Computed values

## Mn3Co (space group I4/mmm), neutral Co vacancy, 32-atom cell
DFT (r2SCAN) results
density of states within about 0.4 eV of the Fermi level: 1.146 states/eV per atom
spin polarisation near the Fermi level: -13.84 %
net spin moment of the cell: 90.91 μB
largest spin moment on one atom: 3.347 μB

## La₃Au₃Zn₈ intermetallic (space group P-1)
vdW-DF-cx results
density of states within about 0.4 eV of the Fermi level: 0.529 states/eV per atom

## TiNi2ZnAl4 (space group C2/m), Hf substituting for Ti, 1 in 4
hybrid DFT (HSE06) results
density of states within about 0.4 eV of the Fermi level: 0.309 states/eV per atom

## Y₃IrPd₂Al₃ intermetallic (space group P31m)
hybrid DFT (HSE06) results
density of states within about 0.4 eV of the Fermi level: 0.537 states/eV per atom